Simulation summary

TaSi2 (P6422), (11-20) surface, outer planes as cut: TaSi2/Si2/Ta2/Si2 at depths of 0.0/1.1/1.2/1.3 Å
functional: RPBE//rev-vdW-DF2
remark: not checked against measurements
work function: 4.15 eV
expt.: TaSi2 (P6222): work function = 4.71 eV (298 K)

(112)-oriented tungsten silicide surface (I4/mmm), outer planes as cut: Si/W/Si/Si at depths of 0.0/0.7/1.3/2.0 Å, axes: 3.2 × 3.2 × 7.9 Å
functional: rev-vdW-DF2
remark: not checked against measurements
work function: 4.90 eV
expt.: WSi2 (I4/mmm): work function = 4.62 eV

(201)-oriented cobalt monosilicide surface (P213), outer planes as cut: Si/Co/Co/Co at depths of 0.0/0.2/0.3/0.8 Å
functional: rev-vdW-DF2
remark: not checked against measurements
work function: 4.90 eV
expt.: CoSi (P213): work function = 4.87 eV (polycrystal)

bare C54-phase TiSi2(001)
functional: PBEsol on r2SCAN+rVV10 geometries
remark: the thin slab distorts; the surface is metastable, as it has a lower form
work function: 3.84 eV

(101)-oriented copper dialuminide surface (I4/mcm), outer planes as cut: Al/Al/Cu/Al at depths of 0.0/1.2/1.5/1.9 Å, axes: 6.0 × 6.0 × 4.9 Å
functional: RPBE//rev-vdW-DF2
remark: not checked against measurements
work function: 3.95 eV

W(110) with 25% of its top-layer atoms replaced by Cu
functional: RPBE
remark: the added element's arrangement is assumed
work function: 4.52 eV

(102)-oriented dinickel silicide surface (Pnma), outer planes as cut: Ni/Ni2/Ni/Ni at depths of 0.0/0.5/0.7/0.8 Å, axes: 5.0 × 3.7 × 7.0 Å
functional: optB88-vdW//rev-vdW-DF2
remark: not checked against measurements
work function: 4.88 eV
expt.: Ni2Si (Pnma): work function = 4.9 eV

(011)-oriented Rh2Si surface (Pnma), outer planes as cut: Si2/Si2/Rh2/Rh2 at depths of 0.0/1.0/1.1/2.1 Å, axes: 5.5 × 3.9 × 7.4 Å
functional: rev-vdW-DF2
remark: not checked against measurements
work function: 4.90 eV

Cu(100) with 25% of its top-layer atoms replaced by Pt
functional: PBEsol
remark: the added element's arrangement is assumed
work function: 5.01 eV

cobalt metal (P63/mmc), (0001) cleavage through a layer of substitutional Cd on Co sites, 4.78 Cd per nm² or 1 per 4 primitive cells of the plane, neutral cell, cut between atomic planes 1.98 Å apart, with Cd on the relaxed surface after cleaving
functional: PBEsol
work function (of the face with Cd): 4.55 eV

(001)-oriented nickel monosilicide surface (Pnma), outer planes as cut: Ni/Si/Si/Ni at depths of 0.0/0.6/1.5/2.1 Å, axes: 5.2 × 3.4 × 5.6 Å
functional: rev-vdW-DF2
remark: not checked against measurements
work function: 4.60 eV
expt.: NiSi (Pnma): work function = 4.84 eV (approximate value)

(101)-oriented titanium trialuminide surface (I4/mmm), outer planes as cut: Al/Al/Ti/Al at depths of 0.0/0.9/1.8/2.6 Å, axes: 3.8 × 3.8 × 8.6 Å
functional: RPBE//rev-vdW-DF2
remark: not checked against measurements
work function: 3.91 eV

(0001)-oriented dipalladium silicide surface (P-62m), outer planes as cut: Pd3Si2/Pd3Si/Pd3Si2/Pd3Si at depths of 0.0/1.7/3.5/5.2 Å
functional: rev-vdW-DF2
remark: not checked against measurements
work function: 4.70 eV
expt.: Pd2Si (P-62m): work function = 5.1 eV (approximate mid-value of reported values)

(11-21)-oriented niobium disilicide surface (P6422), outer planes as cut: NbSi2/Si/NbSi/Si at depths of 0.0/0.3/0.4/1.8 Å
functional: optB88-vdW//rev-vdW-DF2
remark: not checked against measurements
work function: 4.49 eV
expt.: NbSi2 (P6222): work function = 4.34 eV

(221)-oriented cobalt disilicide surface (Fm-3m), outer planes as cut: Si2/Co/Si2/Co at depths of 0.0/0.4/0.9/1.3 Å
functional: r2SCAN+rVV10//rev-vdW-DF2
remark: not checked against measurements
work function: 5.23 eV
expt.: CoSi2 (Fm-3m): work function = 4.55 eV (polycrystal)

(375)-oriented titanium(III) nitride surface (Fm-3m), unreconstructed, vicinal to N-ended (111), lowest-energy edge termination in PBEsol at midway chemical potentials, whose least coordinated atom is N with 3 neighbours, with 1 fewer N atom per period than the crystal and its terraces would have
functional: LDA on rescaled PBEsol geometries
remark: not checked against measurements
work function: 5.08 eV
expt.: TiN (Fm-3m): work function = 3.75 eV

Rh(111) with 25% of its top-layer atoms replaced by W
functional: RPBE
remark: the added element's arrangement is assumed
work function: 4.99 eV

(331)-oriented platinum dialuminide surface (Fm-3m), outer planes as cut: Al/Pt/Al/Al at depths of 0.0/0.3/0.7/1.4 Å
functional: rev-vdW-DF2
remark: not checked against measurements
work function: 4.57 eV

(100)-oriented rhodium aluminide surface (Pm-3m), outer planes as cut: Al/Rh/Al/Rh at depths of 0.0/1.5/3.0/4.5 Å
functional: rev-vdW-DF2
remark: not checked against measurements
work function: 4.21 eV

(320)-oriented ruthenium monoaluminide surface (Pm-3m), unreconstructed, vicinal to (110), lowest-energy edge termination in PBEsol at midway chemical potentials, whose least coordinated atom is Al with 8 neighbours, with 0.5 more Al atoms per period than the crystal and its terraces would have
functional: PBEsol
remark: not checked against measurements
work function: 4.55 eV

(100)-oriented pentamolybdenum trisilicide surface (I4/mcm), outer planes as cut: Mo2Si2/Mo2/Si2/Mo2 at depths of 0.0/0.7/1.6/2.2 Å, axes: 9.7 × 9.7 × 4.9 Å
functional: optB88-vdW//rev-vdW-DF2
remark: not checked against measurements
work function: 5.01 eV

aluminium (Fm-3m), (111) cleavage through a layer of substitutional S on Al sites, 3.63 S per nm² or 1 per 4 primitive cells of the plane, neutral cell, cut between atomic planes 2.30 Å apart, with S on the relaxed surface after cleaving
functional: r2SCAN
work function (of the face with S): 4.51 eV

NiSi2, (335) surface, fluorite structure, unreconstructed, terrace ending in a whole Si-Ni-Si layer, vicinal to (111), lowest-energy edge termination in PBEsol at midway chemical potentials, whose least coordinated atom is Si with 5 neighbours, stoichiometric
functional: PBEsol
remark: not checked against measurements
work function: 4.82 eV

(111)-oriented rhodium monosilicide surface (Pnma), outer planes as cut: Si/Rh/Si2/Rh at depths of 0.0/0.2/0.3/0.4 Å, axes: 5.6 × 3.1 × 6.4 Å
functional: rev-vdW-DF2
remark: not checked against measurements
work function: 4.81 eV

(100)-oriented titanium monosilicide surface (Pnma), outer planes as cut: Ti/Ti/Si/Si at depths of 0.0/1.0/1.8/2.4 Å, axes: 6.5 × 3.6 × 5.0 Å
functional: r2SCAN+rVV10//rev-vdW-DF2
remark: not checked against measurements
work function: 3.76 eV

(111)-oriented AlCu surface (C2/m), outer planes as cut: Al2/Cu/AlCu/Cu at depths of 0.0/0.8/1.1/1.4 Å, axes: 12.1 × 4.1 × 6.9 Å
functional: RPBE//rev-vdW-DF2
remark: not checked against measurements
work function: 4.28 eV

ZrAl3 (I4/mmm), (103) surface, outer planes as cut: Al/Al/Al/Al at depths of 0.0/0.4/0.8/1.2 Å, number 1 by rising energy of 2 such terminations, which differ deeper down, axes: 4.0 × 4.0 × 17.3 Å
functional: optB88-vdW//rev-vdW-DF2
remark: not checked against measurements
work function: 4.46 eV
expt.: ZrAl3 (phase not stated): work function = 3.31 eV (1400 K, approximate)

(131)-oriented zirconium disilicide surface (Cmcm), outer planes as cut: Si/Zr/Si2/ZrSi at depths of 0.0/0.1/0.2/0.4 Å, axes: 3.7 × 14.8 × 3.7 Å
functional: RPBE//rev-vdW-DF2
remark: not checked against measurements
work function: 4.14 eV
expt.: ZrSi2 (Cmcm): work function = 3.95 eV

ZrC (Fm-3m), (111) surface, 16.3 Å slab, relaxed in the 1×1 cell, cut between atomic planes 1.36 Å apart, with Zr outermost on one side and C on the other
functional: r2SCAN
remark: may depend on the slab's thickness; r2SCAN probably overstates the clean faces' magnetism
work function (on the side cut with Zr outermost): 3.67 eV
work function (on the side cut with C outermost): 3.78 eV

(110)-oriented elemental ruthenium surface (Fm-3m), 16.1 Å slab, relaxed in the 1×1 cell, cut between atomic planes 1.34 Å apart
functional: r2SCAN
work function: 4.36 eV
expt.: Ru (P63/mmc): work function = 4.6 eV (polycrystal)

nickel monoaluminide (Pm-3m), (3 3 -1) free surface, unreconstructed, vicinal to (110), second lowest-energy edge termination in PBEsol at midway chemical potentials, whose least coordinated atom is Ni with 7 neighbours, with 0.5 fewer Al atoms per period than the crystal and its terraces would have
functional: PBEsol
remark: not checked against measurements
work function: 4.71 eV

(10-12)-oriented Al5W surface (P6322), outer planes as cut: Al2/Al2/Al2/AlW at depths of 0.0/0.5/1.0/1.5 Å
functional: rev-vdW-DF2
remark: not checked against measurements
work function: 4.65 eV